Compound, Space group, System, Theory, Remark, Result
amorphous indium gallium zinc oxide with an atomic ratio of In:Ga:Zn = 4:1:1, -, "Ga atom (bonded to 4 O; 3.49 Å from the defect) at interstitial H (charge -1; as a hydroxyl; nearest metals Zn at 2.3 Å, In at 2.6 Å, In at 2.6 Å, Zn at 2.9 Å and In at 3.0 Å)", HSE06 on r2SCAN geometries, "such values missed their lab check; a learned potential made the glass; it may ionize in a larger cell; metals trap two of the electrons, and in HSE06 such forms are almost never as stable as charge +1", quadrupole coupling C_Q of ⁷¹Ga -6.1 MHz
subsurface interstitial Cl under the Si-terminated hexagonal MoSi2(10-11) surface, -, "1.4 Cl atoms/nm², most stable site 2.15 to 4.3 Å deep", rev-vdW-DF2, "this method missed its lab check on pure metals; metastable, as a structure with a displaced host atom lies over 1 eV lower", "absorption energy (Cl taken from gaseous HCl minus ½ H2, negative if exothermic) 7.49 eV; energy relative to Cl on the surface 8.79 eV"
(001)-oriented anatase TiO2 after surface hydroxylation (4.7 × 10¹⁴ terminal OH groups/cm²), -, "surface Ti atom (bonded to 6 O; 1.5 Å below the adsorbate-free surface's top heavy atom) beside intact adsorbed Hf(OMe)4, surface coverage 0.78 nm⁻²", PBEsol ΔSCF on r2SCAN+rVV10 geometries, "its lab check passed, but had no case like this; the real surface's full reconstruction is left out; its calibration, in a metal, may not carry over; less sure for a transition metal in a compound", "core-level Ti 2p3/2 binding energy (from the vacuum level of the adsorbate-free surface, calibrated to one measured line) 463.00 eV"
"near-interface Si dangling bond (back bonds: 2 Si, 1 O) in HfO2 on Si(001)", -, "0.6 Å into the Si from interface 2, the lower (001) face of Si against HfO2, total charge 0, reaction: among the atoms of Si-F + H2O, a step that breaks Si-F, Hf-O, O-Hf, Hf-O and O-H and forms Si-O, O-Hf, O-H, Hf-F and Hf-O", r2SCAN + harmonic transition-state theory, one path at one site in one model; a more direct path may be much lower; an end point may not be fully relaxed; only H's modes are counted; no tunnelling; not checked against measurements, "kinetic isotope effect on the forward rate, hydrogen over deuterium (at 125 °C) 1.5; kinetic isotope effect on the forward rate, hydrogen over deuterium (at 400 °C) 1.4"
amorphous In-Zn oxide (In:Zn = 1:5), -, "Zn atom (bonded to 5 O; 2.77 Å from the defect) at interstitial H (charge +1; as a hydroxyl; nearest metals In at 2.5 Å, Zn at 2.5 Å, Zn at 2.6 Å, Zn at 2.8 Å and Zn at 2.8 Å)", LAK on r2SCAN geometries, such values missed their lab check; a learned potential made the glass; includes a lasting rearrangement of the glass, quadrupole coupling C_Q of ⁶⁷Zn 8.6 MHz
Si, No. 227, "Au_i at the Lomer dislocation, Burgers vector 1/2⟨110⟩, line along ⟨110⟩, glide plane (001), core structure: 5/7 ring, one defect per 15.4 Å of line", r²SCAN, the crystal between the cell's cores is strongly sheared, "distance from Au to its nearest atom (in the bulk, charge +1) 2.45 Å; Löwdin charge of Au (in the bulk, charge +1) 0.77 e"
the reaction MoCp2Cl2(g) + 2 CH3CH(CH3)OH(g) → Mo(s) + 2 CpH(g) + 2 CH3C(CH3)O(g) + 2 HCl(g), -, -, CCSD(T) with measured sublimation enthalpies, -, reaction enthalpy at 298 K 2.03 eV
monoclinic Ga2O3, -, "Na substitutional on Ga (NaGa), charge -2, at a 6-fold site of Ga, Cs symmetry, atom: the defect's Na, with 6 O as neighbours", PBEsol at r2SCAN's lattice, -, "single-atom (Einstein) wavenumber (stiffest axis, with all other atoms held, 80-site cell, one k-point) 342 cm-1"
C_Te–V_Te complex with the vacancy across the layer in free-standing monolayer 2H-MoTe2, -, -, r2SCAN+rVV10, not checked against measurements, formation energy when neutral (from graphite and solid Te) 3.61 eV
amorphous indium gallium zinc oxide with an atomic ratio of In:Ga:Zn = 1:4:1, -, "Ga atom (bonded to 5 O; to 4 O without the defect; 3.81 Å from the defect) at interstitial H (charge -1; as H on metal; nearest metals Ga at 1.6 Å, Zn at 1.8 Å, Ga at 2.8 Å, Ga at 2.9 Å and Ga at 3.0 Å)", r²SCAN, such values missed their lab check; a learned potential made the glass; usually not the lowest form at this charge, quadrupole coupling C_Q of ⁷¹Ga -20.6 MHz; field-gradient asymmetry η 0.59
AlN, -, "Zn substitutional on Al complexed with a Zn substitutional on Al (ZnAl–ZnAl), charge 0, spin 1, about Cs symmetry, nucleus: N with 3 Al at 1.90 Å and 1 Zn at 2.30 Å, 3.16 Å from the atom with the most spin", r2SCAN on HSE06 geometries, sensitive to the k-mesh, quadrupole coupling eQVzz/h of ¹⁴N 4.91 MHz; net spin on the atom (in its Voronoi cell) 0.590 electrons
a 4-atom Pt cluster on β-Si3N4(10-10) with 4.5 NH2 and 4.5 NH per nm², -, "lowest form found, unreacted with the surface", GGA-PBEsol, the same calculation in r2SCAN+rVV10 missed its lab check; an atom lies within the surface; may include a change of the surface itself; rests on an intact structure that is metastable against reacting with the surface, energy to detach one atom as an isolated adatom 1.40 eV
elementary step CH3CHCHC(CH3)O* → CH3CCHC(CH3)O* + H* at the Co/Si-terminated (110) surface of CoSi2, -, -, r2SCAN+rVV10//rev-vdW-DF2, the same calculation in rev-vdW-DF2 missed its lab check, activation barrier from the adsorbed reactant 0.87 eV; energy of the transition state relative to the gas-phase reactant -1.54 eV
SiO2 on a 4H-SiC(1-100) substrate, -, O atom (bonded to 2 Si at 1.60 to 1.61 Å with an angle of 148°; 4.8 Å from the defect's centre; 2.5 Å into the amorphous SiO2 from the interface) at an O vacancy (charge 0; 5.4 Å into the amorphous SiO2 from the interface) in a stack, HSE06, one small model of the interface, intrinsic-atomic-orbital (IAO) charge of O (ground state) -0.92 e
AbA/BcB/CaC/AbA/BcB/AbA-stacked 6-layer WSe2, -, "bottom-up stacking notation, uppercase anions", LDA, not checked against measurements, spacing between the facing atomic planes of layers 1 and 2 (from the bottom) 3.076 Å; spacing between the facing atomic planes of layers 2 and 3 (from the bottom) 3.086 Å; spacing between the facing atomic planes of layers 3 and 4 (from the bottom) 3.088 Å; spacing between the facing atomic planes of layers 4 and 5 (from the bottom) 3.086 Å; spacing between the facing atomic planes of layers 5 and 6 (from the bottom) 3.076 Å
amorphous Ga-Zn-O with Ga:Zn = 1:5, -, "Zn atom (bonded to 3 O and 1 H; to 4 O without the defect; 1.71 Å from the defect) (the lower in shift of 2 such) at an O vacancy holding two H (charge 0; as two H on metals; the missing O was bonded to 1 Ga and 3 Zn; nearest metals Ga at 1.8 Å, Zn at 2.0 Å, Zn at 2.7 Å, Zn at 2.8 Å and Zn at 3.1 Å)", r²SCAN, not checked against measurements; a learned potential made the glass; with the core hole its sign may differ, initial-state Zn 1s binding-energy shift (relative to its element's mean in the defect-free film) 0.15 eV; initial-state Zn 1s binding-energy shift (relative to the same atom without the defect) 0.55 eV
the reaction SiH3CH3* → SiH2CH3* + H* on Si-terminated tetragonal WSi2(112) precovered with 16.9 F per nm², -, 1.24 nm² cell, harmonic transition-state theory on optB88-vdW//rev-vdW-DF2, "the same calculation in rev-vdW-DF2 missed its lab check on clean surfaces' barriers; the layer has a lower arrangement that the search missed; the surface itself rearranges; counts from the reactant's rearranged layer; the top may be too high, as its layer is in a higher form than the reactant's; may include a further rebuilding of the surface", "log10 of the reaction probability per collision from the gas (300 °C, if the layer doesn't block it) -16.4"
single In adatom on free-standing pristine monolayer 1H-MoS2 under 2% biaxial tensile strain, -, "adsorption minimum, periodically repeated 81-atom sheet", r2SCAN+rVV10, the spin state depends on the k-mesh, highest filled level relative to the vacuum (on the atom's side) -4.36 eV; lowest empty level relative to the vacuum (on the atom's side) -4.28 eV
m-ZrO2, -, "In substitutional on Zr (InZr), charge 0, spin 1/2, about C1 symmetry, nucleus: Zr with 7 O at 2.09 to 2.20 Å, 2.09 Å from the atom with the most spin", DD-PBE0 on HSE06 geometries, "a lower, rearranged state exists; the isotropic part lacks core polarization", axial ⁹¹Zr hyperfine coupling b (A∥ = a + 2b) -0.57 MHz
α-cristobalite SiO2(101) with 4.9 Q³ silanols/nm², -, "C atom (in a molecule with no bond to the surface; bonded to 3 H and N; one of 3 alike) of intact adsorbed AlH3(NMe3), surface coverage 0.61 nm⁻²", PBEsol ΔSCF on r2SCAN+rVV10 geometries, "its lab check passed, but had no case like this", "core-level C 1s binding energy (from the vacuum level of the adsorbate-free surface, calibrated to one measured line) 292.05 eV"
transition state for diffusion of O into the Si/Ti-terminated C54-TiSi2(131) surface, -, "axes a < b < c, 1.4 O atoms/nm², between its most stable site on the surface and that up to 2.15 Å deep", rev-vdW-DF2, -, largest displacement of a host atom 1.24 Å; strain energy of the host lattice 1.06 eV
the (42-61) twin boundary in WC-type TaN, -, -, r2SCAN + Landauer transport, "this method missed its lab check on pure metals' clean boundaries; sensitive to the cell, as the crystal has few channels", specific resistance 133 fΩ m²; mean electron reflection probability 82.1 %; Landauer conductance per area 0.006190 ×10¹⁵ S/m²
initially clean Al(111) with 7.3 O atoms added per nm², -, "recoil ejection of AlO from the surface, AlO with its shared ligands kicked outward normal to the surface, its Al bonded to 8 surface Al and 1 surface O atoms, its O atoms making 2 bonds to surface Al, Al 0.70 Å under the uppermost atom, 0.83 nm², 0 K, one run at 11.66 eV recoil, fragment being the kicked atoms carrying any ligands that held on, minus any that split away", r2SCAN molecular dynamics, -, rise of the departing fragment (at 72.67 fs) 3.53 Å; rise of the departing fragment (at 96.2 fs) 4.00 Å; rise of the departing fragment (at 123.93 fs) 4.51 Å; rise of the departing fragment (at 159.97 fs) 5.01 Å
"4H-SiC(000-1), with one H on each top C atom, after replacing 9.2 H per nm² by Cl", -, 0.98 nm² cell, r2SCAN+rVV10, "a rebuilt layer, which a real surface needn't reach; on the hexagonally stacked one of this polytype's two terraces", number of broken back bonds in the cell 27